Within r2SCAN+rVV10, the W(110)–BN(110) (zinc blende structure) interface (remark: this method failed its lab check) is found to have an ideal work of separation of 3.45 J/m^2, a work of adhesion (capped at twice the metal surface energy) of 3.45 J/m^2 and a wetting angle θ of 97 degrees.